Compound, System, Method, Remark, C_Q(¹¹⁵In) [MHz], η_Q
low-density a-InGaZnO4 model with ρ = 5.53 g·cm⁻³, "In atom (bonded to 5 O; 3.31 Å from the defect) at an O vacancy (charge +2; the missing O was bonded to 1 In and 2 Ga; nearest metals In at 2.1 Å, Ga at 2.6 Å, Ga at 2.6 Å, In at 3.3 Å and Zn at 3.4 Å)", r2SCAN meta-GGA, "such values missed their lab check, which had only other elements; a learned potential made the glass", 328, 0.35